A chromium substitutional on boron in cubic boron nitride (charge -1, spin 2, about Cs symmetry, nucleus: B with 4 N at 1.49 to 1.59 Å, 2.6 Å from the atom with the most spin, mean of 4 alike) was studied in r2SCAN on HSE06 geometries (remark: in a test radical the isotropic part was over 25% off the all-electron value), where its ¹¹B isotropic HFCC equals 3.09 MHz and its axial part b of the boron-11 hyperfine tensor (where A∥ = a + 2b) equals 1.20 MHz.